Computed values

Task: estimate the HSE06 on r²SCAN geometries result for an O atom (bonded to 3 In and 1 Zn; 3.78 Å from the defect) at an O vacancy holding one H (charge -1; as H on metal; the missing O was bonded to 3 In and 1 Zn; nearest metals In at 1.8 Å, In at 2.2 Å, Zn at 2.2 Å, In at 2.3 Å and Zn at 3.7 Å) in amorphous phase of In-Ga-Zn-O with 2:1:2 cation stoichiometry (remark: such values missed their lab check; a learned potential made the glass; it may ionize in a larger cell; metals trap two of the electrons, and in HSE06 such forms are almost never as stable as charge +1).
Answer: ¹⁷O quadrupolar coupling constant C_Q 2.12 MHz

Task: estimate the DD-PBE0 on HSE06 geometries result for N on O's site next to Sc on Hf's site in HfO2 (space group Pca21) (charge +3, spin 1/2, on the O site with 3 Hf at a mean 2.10 Å, about C1 symmetry, nucleus: N with 2 O at 1.34 to 1.35 Å, 1 Sc at 2.29 Å and 1 Hf at 2.30 Å, part of the defect and with the most spin) (remark: the electron may be partly the host's own).
Answer: isotropic part of the nitrogen-14 hyperfine tensor 30.3 MHz, nitrogen-14 anisotropic hyperfine parameter (A∥ − a)/2 34.5 MHz, ¹⁴N nuclear quadrupole coupling constant 4.62 MHz and integrated spin magnetization in the atom's Voronoi volume 0.563 electrons

Task: estimate the r2SCAN result for Cd on Al's site at the threading edge (a-type) dislocation in AlN (space group P63mc) (Burgers vector 1/3⟨11-20⟩, line along [0001], glide plane (1-100), core structure: 4 ring, one defect per 10.0 Å of line).
Answer: distance between Cd and its closest neighboring atom at the core, charge -1 2.32 Å, Löwdin Q(Cd), core site, charge state -1 1.53 e, distance from the dislocation core center to the most stable site, q = -1 0.5 Å and percentage excess in Voronoi volume, in the pristine core, at its preferred site in charge state -1 8.5 %

Task: estimate the r²SCAN on HSE06 geometries result for C on Al's site next to Cl on O's site in α-Al2O3 (space group R-3c) (charge +1, spin 1/2, about C1 symmetry, nucleus: O with 1 C at 1.41 Å and 3 Al at 1.90 to 2.17 Å, 1.41 Å from the atom with the most spin).
Answer: CQ(¹⁷O) -7.87 MHz and integrated spin magnetization in the atom's Voronoi volume 0.056 electrons

Task: estimate the PBEsol result for Nb at the Mo(110)/TaN(0001) coincidence interface with N-terminated WC-type TaN (one solute atom per 1.05 nm², matched at 15:14 surface cells, rotated by 0.4°, TaN strained by 1.4% and -0.7%) (remark: the same calculation in r2SCAN missed its lab check; an idealized interface, with no sites tried inside the TaN; the fracture surfaces are metastable).
Answer: ΔW_sep per solute atom (Rice-Wang), solute on the TaN fracture surface, negative for embrittlement -1.80 eV

Task: estimate the HSE06 result for Ca on Ga's site next to In on Ga's site in β-Ga2O3 (space group C2/m) (charge +1, spin 1, on the Ga site with 6 O at a mean 2.00 Å and the Ga site with 6 O at a mean 2.00 Å, about C1 symmetry, nucleus: Ga with 4 O at 1.80 to 1.90 Å, 3.88 Å from the atom with the most spin) (remark: the isotropic part lacks core polarization).
Answer: Fermi contact term for ⁶⁹Ga -38.6 MHz and axial hyperfine coupling constant b of ⁶⁹Ga (with A∥ = a + 2b) 0.96 MHz

Task: estimate the harmonic transition-state theory on RPBE//rev-vdW-DF2 result for Ir(CH2CHCH2)3* → Ir(CH2CHCH2)2(CH2CCH2)* + H* on Ir(111) precovered with 3.7 NH/nm² (1.61 nm² cell) (remark: the layer rearranges into a lower form than its reference; counts from the reactant's rearranged layer; the top may be too high, as its layer is in a higher form than the reactant's; the search may have missed a lower arrangement of the layer; the barrier may be too low, as DFT didn't follow the whole path; may be too fast, as any rise to the separated fragments isn't counted; the reactant is unbound in this method, so this means little).
Answer: log10 k_fwd (s⁻¹) at 200 °C 5.0, log10 k_fwd (s⁻¹) at 300 °C 6.2 and log10 k_fwd (s⁻¹) at 400 °C 7.1

Task: estimate the r2SCAN result for an O atom (bonded to 3 Ga; 3.07 Å from the defect) at interstitial H (charge -1; as a hydroxyl; nearest metals Ga at 2.3 Å, Ga at 2.7 Å, Ga at 2.7 Å, Ga at 2.7 Å and In at 2.8 Å) in amorphous In-Ga oxide (In:Ga = 1:5) (remark: not checked against measurements; a learned potential made the glass; metals trap two of the electrons, and in HSE06 such forms are almost never as stable as charge +1; includes a lasting rearrangement of the glass; without the cell's charged background, about 0.2 eV higher per unit of positive charge; with the core hole its sign may differ).
Answer: initial-state oxygen 1s core-electron binding energy minus its mean value in the film without defects -0.31 eV and initial-state chemical shift of the O 1s XPS binding energy from the same atom's defect-free value -0.25 eV

Task: estimate the r2SCAN result for an interstitial Ir atom in a-SiOₓ (x = 1.75) (mean over cells' lowest sites) (remark: not checked against measurements; the glass is a bond-switching model).
Answer: (+1/0) donor level above the valence band 2.19 eV and (0/-1) acceptor level above the valence band 2.22 eV

Q: What does RPBE give for a single Pd_ad on Mo(110) + 0.5 ML O (2×1 adlayer in 3-fold hollows) (including any reaction with the surface) (remark: the same calculation in r2SCAN+rVV10 missed its lab check; it reacts with the surface, and a lower structure may well be missing)?
A: The adatom adsorption energy vs. free atom, sign chosen so that positive means bound is 2.80 eV.

Task: estimate the r2SCAN result for the (O_N + B_N) complex in hexagonal BN (at the measured lattice, charge -1).
Answer: QTAIM charge on one B atom 2.7 Å away from the defect center (2nd highest of the 3 different values there) 1.88 e, q_Bader(B) for one atom at 2.7 Å from the defect center (maximum over the 3 site types there) 2.25 e, Bader atomic charge at a single N site (distance to defect centre: 2.9 Å) -2.21 e, 2-atom average of the N net atomic charge (Bader) at 3.3 Å from the defect center -2.22 e, 3-atom average of the N net atomic charge (Bader) at 3.4 Å from the defect center -2.22 e and 2-atom average of the N net atomic charge (Bader) at 3.8 Å from the defect center -2.23 e

Task: estimate the HISS result for interstitial H in amorphous In-Sn-Zn oxide (In:Sn:Zn = 3:1:2) (mean over samples, Fermi level at the conduction band minimum, against ½H2) (remark: a learned potential made the glass; not checked against measurements).
Answer: lowest defect formation energy over all sites, charge state +1 -1.01 eV and formation energy E_f at the most favorable site for charge -1, with the -1 state restricted to the hydride 0.69 eV

Q: What does DD-r²SCAN give for the (Zr_Si + Ga_Si) complex in quartz (SiO2) (space group P3221) (net spin 1 μB at charge 0 and 0 μB at charge -1) (remark: the pair isn't bound at some charges)?
A: The generalized coordinate change ΔQ, charge states 0/-1 is 4.24 amu^½ Å and the largest atomic displacement between the 0 and -1 charge states is 0.38 Å.

Task: estimate the r²SCAN on HSE06 geometries result for the (Mg_Zr + F_O) complex in monoclinic ZrO2 (space group P21/c) (charge 0, spin 1/2, on the O site with 3 Zr at a mean 2.09 Å, about C1 symmetry, nucleus: O with 2 Zr at 2.01 to 2.02 Å and 1 Mg at 2.15 Å, 2.73 Å from the atom with the most spin) (remark: this charge is never the stable one).
Answer: CQ(¹⁷O) 1.18 MHz and integrated spin magnetization in the atom's Voronoi volume 0.053 electrons

Q: What does HISS give for an O vacancy near the interface of amorphous HfO2 on amorphous InGaZn4O7 (1.8 Å into the amorphous InGaZn4O7 from interface 1) (remark: one site in one model; one charge is only metastable; the glass itself may hold the carrier; a lower structure may be missing; the same calculation in HSE06 missed its lab check)?
A: The (+2/0) charge transition level above the a-InGaZn4O7 VBM is 3.83 eV.

Q: What does PBEsol on rescaled r²SCAN geometries give for a free-standing [10-10] nanowire (d = 0.56 nm) of hexagonal Re (space group P63/mmc) (8 atoms per repeat) (remark: this method missed its lab check on elements' work functions)?
A: The work function is 3.99 eV.

Task: estimate the r2SCAN result for a Ga atom (bonded to 5 O; 3.86 Å from the defect) at interstitial H (charge -1; as H on metal; nearest metals In at 1.8 Å, In at 2.1 Å, Ga at 2.7 Å, In at 3.2 Å and Ga at 3.4 Å) in amorphous In-Ga oxide (In:Ga = 1:1) (remark: not checked against measurements; a learned potential made the glass; usually not the lowest form at this charge; includes a lasting rearrangement of the glass; without the cell's charged background, about 0.2 eV higher per unit of positive charge; with the core hole its sign may differ).
Answer: initial-state gallium 1s core-electron binding energy minus its mean value in the film without defects 0.44 eV and initial-state chemical shift of the Ga 1s XPS binding energy from the same atom's defect-free value 0.30 eV

Q: What does r2SCAN give for Cl bound to the Nb vacancy in trigonal Nb2N (niobium nitride) (space group P-31m) (Cl next to 5 Nb and 4 N)?
A: The q_Bader(Cl) is -0.77 e and the QTAIM atomic basin volume of Cl is 16.8 Å³.

Task: estimate the r²SCAN+rVV10 result for the etch step (*N)2(*NH)Si(NH2) + HF(g) + HF(g) → (*N)2SiF(NH2)···*NH2 + HF(g) (HF adding across the Si-N back bond (to *NH), with a second HF as the proton's relay) on amorphous Si3N4 surface terminated with 4.3 NH2 and 4.3 NH per nm² (at the Si that starts bonded to N at 1.71, N at 1.71, N at 1.81 and N at 1.85 Å, 1.16 nm² cell) (remark: this method missed its lab check on barriers; a higher saddle may lie on the way; a proton is already shared or passed in the adsorbed state; its edge-sharing tetrahedra may be unusually reactive; one patch of a glass that a learned potential made; one site of one small amorphous model; other bonds change too; the saddle covers only a later part of the step; the surface is metastable, as it has a lower form).
Answer: ΔE‡ relative to the adsorbed reactants 1.15 eV

Q: What does r2SCAN give for Al on Zr's site next to Ti on Hf's site in HfZrO4 (space group Pc) (polar orthorhombic phase, Hf and Zr in alternate (001) planes, charge -1)?
A: The O QTAIM charge (single atom, 3.9 Å from the defect centre, lower-valued of 2 site types there) is -1.38 e, the O QTAIM charge (single atom, 3.9 Å from the defect centre, higher-valued of 2 site types there) is -1.31 e, the Bader atomic charge at a single O site (distance to defect centre: 4.0 Å) is -1.30 e and the Bader atomic charge at a single Hf site (distance to defect centre: 5.3 Å) is 2.65 e.

Task: estimate the r²SCAN on r²SCAN+rVV10 geometries result for the reaction Ge-Ge + H2S → Ge-SH + H-Ge of one molecule with one Ge-Ge bond in amorphous GeSe (at one 2.72 Å bond picked as typical, with the attacked Ge bonded to 2 Se and 1 Ge, and the leaving Ge to 2 Se and 2 Ge at angles of 114°, 115° and 127° to the bond) (remark: barely checked against measurements; a learned potential made the glass; probably about 0.2 eV too low, to judge by coupled cluster on molecules; includes a lasting rearrangement of the glass).
Answer: ΔE‡ (relative to the separated gas molecule and glass) 1.55 eV

Q: What does RPBE ΔSCF on r²SCAN+rVV10 geometries give for an F atom (bonded to Al of the surface; one of 2 alike) of reacted hexafluorobutadiene (split into 2 × F (on Al) and C4F4 (on Al)) on clean Al(111) surface (coverage 0.91 per nm²) (remark: its lab check passed, but had no case like this; other products may be lower)?
A: The EB(F 1s) (EF = 0, calibrated to one experimental line) is 683.62 eV.

Task: estimate the ωB97X-D3(BJ) result for the vapor-phase ligand metathesis of SiH2F2 with AlH3 giving SiH3F and AlH2F.
Answer: length of the reacting Si–F bond in the first reactant 1.59 Å, Mayer's bond order for the reacting silicon-fluorine bond in the first-listed reactant 1.12, Hirshfeld partial charge on the Si atom of the first reactant 0.53 e, reacting Al-H bond distance in reactant 2 1.59 Å, Mayer bond order of the second reactant's reacting aluminum–hydrogen bond 0.95 and Hirshfeld charge at the Al center of the second reactant 0.49 e

Task: estimate the HISS result for interstitial O near the interface of HfO2/SiO2 on Si(001) (0.6 Å into the Si from interface 1, the upper (001) face of Si against SiO2, bonded to 2 Si at charge 0, bonded to 2 Si at charge -2, Fermi level at the VBM of Si, against O2 molecules) (remark: one site in one model; its rebonding leaves an atom further out short of a bond; not converged with the cell's size; its depth differs with its charge; not checked against measurements).
Answer: ΔEf, charge state -1 -0.70 eV

Q: What does r2SCAN give for interstitial V in Ta4N5 (space group I4/m) (remark: not checked against measurements)?
A: The solution energy of V relative to bulk V is -0.06 eV.

Q: What does r²SCAN+rVV10 on rev-vdW-DF2 geometries give for an ordered monolayer of the aminosilane C12H29NSi (O-H* + R-SiMe2(NMe2) → O-SiMe2R* + HNMe2, R = octyl) on hydroxylated rutile SnO2(110), with 4.7 terminal OH and 4.7 bridging OH per nm² (3.11 molecules per nm², 2 per cell) (remark: this kind of calculation missed its lab check; sensitive to the slab's thickness; such changes were mostly too negative)?
A: The work function change upon coating (vacuum level shift, no band bending) is -0.36 eV.

Q: What does PBEsol on rescaled r²SCAN geometries give for (110) cleavage of cubic BaSnO3 (barium tin oxide) (space group Pm-3m) (cubic perovskite structure, a cut that shares one atomic plane's atoms between the two sides, with O outermost on both sides) (remark: not checked against measurements; this cut was chosen for its relaxed work, and a flat one may break fewer bonds)?
A: The sum of the unrelaxed surface energies of the two cleavage faces (γ1 + γ2) is 3.68 J m⁻² and the critical stress σc for rigid cleavage, estimated at the r²SCAN peak-stress opening is 24.1 GPa.

Q: What does RPBE on r²SCAN geometries give for a primary knock-on sulfur atom in MoS2 (molybdenum sulfide) (2H polytype, bonded to 3 Mo, 150-atom cell at 0 K, at r2SCAN+rVV10's lattice, kicked about 3° off [0001], 47° from pointing at a bonded neighbour, on a line that passes 0.2 Å from the S atom 3.1 Å ahead, one trajectory after a recoil of 32.6 eV) (remark: not checked against measurements)?
A: The trajectory maximum of E_pot − E_pot(perfect crystal) is 23.68 eV.

Q: What does RPBE//rev-vdW-DF2 give for iodine adatom on the (111) surface of platinum (remark: the same calculation in rev-vdW-DF2 missed its lab check)?
A: The binding energy to the surface (negative if bound) is -2.19 eV and the energy of formation from HI(g) and H2(g) is -1.15 eV.

Task: estimate the harmonic transition-state theory on optB88-vdW//rev-vdW-DF2 result for the reaction CH3CH2I* → CH2CH2I* + H* on Ru(0001) precovered with 1.3 dmpd per nm² (1.59 nm² cell, dmpd: 2,4-dimethylpentadienyl) (remark: the same calculation in rev-vdW-DF2 missed its lab check on clean surfaces' barriers; the saddle is mainly another motion than the bond's breaking; may be too fast, as any rise to the separated fragments isn't counted; a reactant or product has no intact minimum; further bonds break past the saddle).
Answer: log10 k_fwd (s⁻¹) at 200 °C 11.3, log10 k_fwd (s⁻¹) at 300 °C 11.6 and log10 k_fwd (s⁻¹) at 400 °C 11.8

Q: What does PBEsol ΔSCF on r²SCAN+rVV10 geometries give for a Ti atom (in C4H12N2Ti; bonded to 2 N, and to 3 W of the surface) of the adsorbed product of the step Ti(NMe2)3* → Ti(NMe2)2* + NMe2* (earlier: Ti(NMe2)4 dissociates at its bond to NMe2) on bare W(110) (coverage 0.88 per nm²) (remark: its lab check passed, but had no case like this; its calibration, in a metal, may not carry over; the product may have lower forms; less sure for a transition metal in a compound)?
A: The EB(Ti 2p3/2) (EF = 0, calibrated to one experimental line) is 454.03 eV.

Task: estimate the RPBE result for TaAl3 (space group I4/mmm) (D022 structure, in shear on (110) along [1-10], other stresses relaxed) (remark: not checked against measurements; in r2SCAN an instability sets in before the peak).
Answer: γ_eng at τ_peak 17.5 %